DFT results

a-Al-La-O-N (cation ratio Al:La = 60:40, N/(N+O) = 0.41); r2SCAN+rVV10 (remark: a learned potential made the glass); ρ: 4.771 g/cm³; tensile modulus: 107 GPa; mean cation coordination number: 4.96; bond length averaged over all bonds: 2.187 Å; ΔEf: -2.55 eV atom⁻¹
amorphous Co–B alloy (85 at.% Co and 15 at.% B); r2SCAN meta-GGA (remark: a learned potential made the glass); ρ: 8.528 g/cm³; mean coordination number: 12.3; bond length averaged over all bonds: 2.431 Å; ΔEf: 0.0629 eV atom⁻¹
amorphous tin gallium silicon oxide (Ga/(Sn+Ga+Si) = 0.13, Si/(Sn+Ga+Si) = 0.1); r2SCAN+rVV10 (remark: a learned potential made the glass); ρ: 6.097 g/cm³; tensile modulus: 123 GPa; mean cation coordination number: 5.59; bond length averaged over all bonds: 2.016 Å; ΔEf: -1.88 eV atom⁻¹
a-SbSeS (atomic ratio Sb:Se:S = 40:30:30); r2SCAN+rVV10 (remark: a learned potential made the glass); ρ: 4.668 g/cm³; tensile modulus: 19.6 GPa; mean coordination number: 2.56; bond length averaged over all bonds: 2.576 Å; ΔEf: -0.205 eV atom⁻¹